DFT results

At the r²SCAN-D4//rev-vdW-DF2 level, gaseous ZnC19H37N3 in the saturated vapor over solid Zn2(C17H32N3)2(Et)2 (C17H32N3 has SMILES CCN(CC)C(=NC1CCCCC1)[N-]C1CCCCC1) (molecular crystal, space group P-1) (remark: the same calculation in rev-vdW-DF2 missed its lab check on differences between like compounds; melting and decomposition are ignored; this method overstates metal-organics' vapor pressures, on average over tenfold; a very soft mode may overstate the entropy and pressure) shows a mole fraction (at the temperature where the vapor pressure is 1 Torr) of 0.98.

According to HSE06 on r²SCAN geometries, an extra Ni atom in amorphous GeO2 (charge +1, Fermi level at mid-gap, mean over cells' lowest sites) (remark: not checked against measurements; a learned potential made the glass) has a solution energy (against a free Ni atom) of -3.75 eV.

At the r²SCAN ΔSCF level, an O atom (neighbours In at 2.16 Å (which has 5 O), In at 2.16 Å (6 O), In at 2.22 Å (5 O), In at 2.41 Å (6 O); 2.7 Å from the defect) at interstitial H (charge -1; as H on metal; nearest metals In at 1.9 Å, In at 1.9 Å, In at 2.5 Å, In at 3.1 Å and In at 3.4 Å) in In-Zn-O in the amorphous phase (In:Zn at. ratio 2:1) (remark: not checked against measurements; a learned potential made the glass; the structure isn't a minimum in HSE06; usually not the lowest form at this charge; includes a lasting rearrangement of the glass; without the cell's charged background, about 0.2 eV higher per unit of positive charge) shows a core-level O 1s binding-energy shift (relative to its element's mean in the defect-free film) of -0.49 eV.

According to r²SCAN on HSE06 geometries, a substitutional Pd impurity in diamond (carbon) (charge +1, spin 1/2, about C3v symmetry, nucleus: C with 4 C at 1.54 to 1.57 Å, 2.55 Å from the atom with the most spin, mean of 6 alike) has a net spin on the atom (in its Voronoi cell) of 0.010 electrons.

According to r2SCAN meta-GGA, one P atom captured by the C monovacancy in hexagonal Ti₂AlC [P6₃/mmc, hexagonal] (P coordinated by 6 Ti) (remark: not checked against measurements) has a binding energy of interstitial P to the vacancy (positive if they attract, without zero-point energy) of 1.75 eV and a binding energy of interstitial P to the vacancy (positive if they attract, with zero-point energy) of 1.72 eV.

According to r2SCAN meta-GGA, cleavage on the (11-20) plane of Bi [R-3m] (A7 structure, cut between atomic planes 2.27 Å apart) has a rigid separation energy (at a rigid opening of 0.15 Å) of 0.027 J/m², a rigid separation energy (at a rigid opening of 0.3 Å) of 0.097 J/m², a rigid separation energy (at a rigid opening of 0.45 Å) of 0.194 J/m², a rigid separation energy (at a rigid opening of 0.6 Å) of 0.306 J/m², a rigid separation energy (at a rigid opening of 0.72 Å) of 0.400 J/m² and a rigid separation energy (at a rigid opening of 0.8 Å) of 0.464 J/m².

At the RPBE on r²SCAN geometries level, vacancy-assisted Cd migration in trigonal divanadium nitride (V₂N) [P-31m, trigonal] (substitutional on the V site, paired with a V vacancy, chemical potentials limited by the elemental phases or spontaneous vacancy formation, competing compounds neglected) (remark: the same calculation in r2SCAN missed its lab check; diffusion in real samples may be far faster) shows an activation energy of diffusion with equilibrium vacancies (V-rich) of 4.67 eV and an activation energy of diffusion with equilibrium vacancies (N-rich) of 3.39 eV.

According to rev-vdW-DF2 on r²SCAN+rVV10 geometries, the reaction Si-O + CH3OH → Si-OCH3 + H-O of one molecule with one Si-O bond in phosphosilicate glass (P/Si molar ratio 0.125, simulated as Si₃₂P₄O₇₄) (at one Si–O–Si bridge of 126° chosen for a low-energy transition state and product, scissile bond 1.63 Å, 4 O around the attacked Si, 2 Si around the leaving O) (remark: not checked against measurements; the glass is a bond-switching model) has an energy of the molecule beside the bond before it reacts (relative to the free gas and the empty glass) of -0.38 eV.

According to r²SCAN-D4//ωB97X-D3(BJ), the gas-phase protolysis MoO2F2 + H2O2 → MoO2(OOH)F + HF (remark: the same calculation in ωB97M-V missed its lab check on transition metals' reaction enthalpies) has a reaction enthalpy at 298 K of 6.3 kJ/mol.

According to r²SCAN+rVV10, the band of the Si-B stretch of BH2 bonded to Si and Sn (one mode per cell) at the reacting site after the step BH3(g) → BH2* + H* (at the two atoms of one dimer (bare Si and bare Sn)) on pristine Si(001)(2×1) (2.4 nm² surface cell) (remark: the product may have lower forms) has a mean length of the stretching bonds of 2.074 Å and a Cartesian force constant between the bond's two atoms (along the bond) of 5.7 eV/Å².

According to HISS, missing O atom near the interface of an Al₂O₃ film on Ge(001) (6.0 Å inside the a-Al₂O₃ layer, measured from interface 2 at the lower Ge (001) face, site with 3 Al neighbours) (remark: one site in one model; one charge is only metastable; includes a wider rearrangement of the stack; not converged with the cell's size; a lower structure may be missing; the same calculation in HSE06 missed its lab check) has a transition level above valence band of Ge (+2/+1) of 1.14 eV.

According to rev-vdW-DF2, the reaction Al(EtCp)Cl* → Al(EtCp)* + Cl* on Al/Ru-terminated RuAl(110) (remark: this method puts whole depositions too far uphill; an adsorbate's ring lies on the surface, and has nearly left its metal) has a reaction energy (each species adsorbed separately) of 0.35 eV.